Simulation summary

[r²SCAN, harmonic] B2 Ni1 Ta1 (space group Pnma), element: Ni: RMS displacement of Ni along one axis at 298 K (r2SCAN) = 0.055 Å